Computed values

Q: What does r2SCAN+U+rVV10 shifted to the HSE06 gap give for F11OV3 (P21)?
A: The refractive index along the b axis at 589 nm is 1.71, the index of refraction at 589 nm along a principal axis tilted 4° from a is 1.73 and the index of refraction at 589 nm almost perpendicular to the ab-plane is 1.87.

Task: estimate the r2SCAN+rVV10 result for Ca3PuBr8 (R-3m).
Answer: net magnetic moment μ 0.50 μB/atom

Task: estimate the DFT (r2SCAN) result for Ba2MoN5Nb (Cmc21).
Answer: Pugh's ratio B/G 2.52, longitudinal speed of sound 4.83 km s⁻¹, shear-wave speed cs 2.46 km s⁻¹, mean sound speed 2.75 km s⁻¹, θ_Debye 321 K and κph,min 0.83 W/(m K)

Q: What does DFT (r2SCAN) give for LaPdZn11 (C2/m)?
A: The CIELAB lightness is 86, the color coordinate a* is -2, the colour coordinate b* is 2 and the chroma C* is 2.

Q: What does r2SCAN+rVV10 shifted to the HSE06 gap give for C6H4Cl2N2O (C2/c)?
A: The RI (long-wavelength limit) is 1.86, the high-frequency dielectric constant is 3.44, the index of refraction n for 589 nm light is 1.92, the zero-frequency electronic birefringence Δn(0) is 0.491, the double refraction for 589 nm light is 0.568 and the Abbe number Vd is 18.

Task: estimate the DFT (r2SCAN) result for CaGa6Ir4 (I-42m).
Answer: DOS at EF with SOC 0.57 per eV per atom

Q: What does DFT (r2SCAN) give for CCrGeTi (P-3m1)?
A: The EFG asymmetry (Ge) is 0.00, the absolute value of eQV_zz/h at the germanium nucleus is 93.7 MHz and the highest Ge NQR frequency is 15.6 MHz.

Task: estimate the DFT (r2SCAN) result for AgGaPdZn (F-43m).
Answer: CIELAB lightness 76, color coordinate a* 18, colour coordinate b* 6 and chroma C* 19

Q: What does DFT (r2SCAN) give for HfIn2Li2Pt2Ti (P-4m2)?
A: The average atomic basin volume of lithium from Bader analysis is 3.3 Å³, the average atomic basin volume of hafnium from Bader analysis is 15.2 Å³, the average atomic basin volume of titanium from Bader analysis is 11.9 Å³, the average atomic basin volume of platinum from Bader analysis is 28.3 Å³ and the average atomic basin volume of indium from Bader analysis is 20.5 Å³.

Task: estimate the DFT (r2SCAN) result for AgIn2Mg5Rh2 (P4/mbm).
Answer: partial DOS of Rh 4d states at EF per eV and Rh atom 0.39, partial DOS of Ag 4d states at EF per eV and Ag atom 0.024, partial DOS of In 5s states at EF per eV and In atom 0.081 and partial DOS of In 5p states at EF per eV and In atom 0.49

Q: What does DFT (r2SCAN) give for MgO6Ra2U (Fm-3m)?
A: The calculated lowest direct bandgap including spin-orbit interaction is 1.92 eV.

Task: estimate the DFT (r2SCAN) result for CuSe (F-43m).
Answer: bulk modulus K 78 GPa